First-principles data

With LAK on r2SCAN geometries, we obtain for 4H-SiC:Te (P63mc, 0.781% of C sites, [Te] = 3.8×10²⁰ cm⁻³) (supercell with periodic neutral dopants, hexagonal site, 4 nearest-neighbour Si, lattice vectors of the undoped host (r2SCAN), site symmetry m, scalar-relativistic (no SOC)) (remark: not checked against measurements; another form is close in energy, and other methods may prefer it) a computed mean energy of the lowest impurity band in the gap (above the valence band edge) of 0.15 eV, a computed bottom of the lowest impurity band in the gap (above the valence band edge) of 0.00 eV, a computed top of the lowest impurity band in the gap (above the valence band edge) of 0.34 eV, a filling of the lowest impurity band in the gap of 100 %, a share on Te of the lowest impurity band in the gap of 20 % and a share on Te's neighbors of the lowest impurity band in the gap of 5 %.
Calculations on rutile GeO2 (P42/mnm) with Ce on 4.17% of the Ge sites (1.5×10²¹ cm⁻³) (periodic array of neutral dopants, at the undoped r2SCAN lattice, site symmetry mmm, no spin-orbit coupling) with TASK on r2SCAN geometries (remark: not checked against measurements; another form is close in energy, and other methods may prefer it) yield a computed mean energy of the lowest impurity band in the gap (above the valence band edge) of 3.08 eV, a computed bottom of the lowest impurity band in the gap (above the valence band edge) of 2.87 eV, a computed top of the lowest impurity band in the gap (above the valence band edge) of 3.22 eV, a filling of the lowest impurity band in the gap of 0.0 %, a share on Ce of the lowest impurity band in the gap of 98 % and a share on Ce's neighbors of the lowest impurity band in the gap of 2 %.
With LAK on r2SCAN geometries, we obtain for titanium-doped 4H-SiC (P6_3mc) containing 3.0×10²¹ cm⁻³ of substitutional Ti_C (6.25% of that sublattice) (neutral impurity under periodic boundary conditions, cubic-like (k) site surrounded by 4 Si, site-symmetry group m (Cs), cell held at the undoped r2SCAN lattice, without spin-orbit coupling) (remark: not checked against measurements; the structure may be peculiar to so small a cell) a computed mean energy of the lowest impurity band in the gap (above the valence band edge) of 0.92 eV, a computed bottom of the lowest impurity band in the gap (above the valence band edge) of 0.54 eV, a computed top of the lowest impurity band in the gap (above the valence band edge) of 1.22 eV, a filling of the lowest impurity band in the gap of 100 %, a share on Ti of the lowest impurity band in the gap of 36 % and a share on Ti's neighbors of the lowest impurity band in the gap of 33 %.